Calculated properties

## Mg$_{3}$Zn$_{4}$O$_{7}$ [R3m, No. 160], R3m atomic arrangement with 29% mixed pairs
rigid-ion Morse (force field) results
average volume per atom: 12 A^3/atom

## BaSrZrTiO$_{6}$ [Pmmm, No. 47]
PBEsol results
average volume per atom: 13 A^3/atom

## K$_{2}$CuFeCl$_{6}$ [P4/mmm, No. 123]
PBE results
density: 2.822 g cm⁻³
nearest-neighbor distance averaged over all atoms: 2.611 angstrom
a: 4.862 angstrom
cell parameter along the c axis: 10.21 angstrom
d$_{avg}$ (Cl site to first-shell neighbours): 2.421 angstrom

## Ga5SbSe4Te5 [Cm]
PBE results
calculated band gap E$_{g}$: 0.0 eV

## hexagonal cesium cadmium tribromide, uniaxially strained by +1% along [0001]
PET-OMAD-S (machine-learned potential) results
energy difference ΔE with respect to the unstrained lattice: 0.285 meV per atom
uniaxial stress (tension positive): 0.277 GPa

## InGa$_{2}$P$_{2}$As [P3m1, No. 156], under 4 GPa
r2SCAN results
average volume per atom: 22 A^3/atom

## TiAgCoAl [P4mm, No. 99]
MACE-MPA-0 (machine-learned potential) results
K$_{0}$: 124 GPa

## CrMn$_{2}$Ni$_{3}$P$_{3}$ [Amm2, No. 38]
PBEsol results
electronic DOS in a window of about ±0.2 eV centered on the Fermi energy: 0.728 states/eV per atom
electron spin polarization in an energy window around E$_{F}$: -23.14 %
max. atomic spin moment m$_{s}$: 2.359 μ_B

## KCuVN2 [P-4m2]
PET-OMat-S (machine-learned potential) results
formation energy per atom: -0.3 eV atom⁻¹

## TaVSe5 [Pm]
PBE results
average volume per atom: 27 A^3/atom

## scandium orthoniobate (ScNbO$_{4}$) [P$\bar{4}$m2, No. 115], under 10 GPa
PBE results
average volume per atom: 10 A^3/atom

## Ga3AlN4 [P-43m], -0.5% uniaxial strain along [111]
HSE06@PBE results
calculated band gap E$_{g}$: 3.4 eV
experiment: Al0.25Ga0.75N (alloy, amorphous): optical gap 4.1 eV (film, from transmission cutoff near 300 nm, UV-visible transmission)

## SnPtS$_{2}$Se$_{2}$, two-dimensional (2D) nanosheet, uniaxially strained in-plane by +0.5%, normal to a shortest lattice vector
r2SCAN results
hole conductivity effective mass (directional harmonic mean): 0.416 m0
energy difference ΔE with respect to the unstrained lattice: 0.215 meV per atom
uniaxial stress (tension positive): 0.388 N/m

## AlB2-type TaB2 [P6/mmm]
PW91 results
electronic DOS in a window of about ±0.2 eV centered on the Fermi energy: 0.343 states/eV per atom
average band velocity magnitude at E$_{F}$: 8.573 10⁵ m/s

## Si$_{9}$Ge$_{3}$N$_{16}$ [P1, No. 1], -1% equibiaxial strain in (100)
GFN1-xTB (tight binding) results
calculated minimum direct band gap: 4.185 eV

## Mo$_{2}$IrCu [Pmm2, No. 25], under 8 GPa
LDA results
DOS at the Fermi level: 0.648 states/eV per atom
average band velocity magnitude at E$_{F}$: 4.195 10⁵ m/s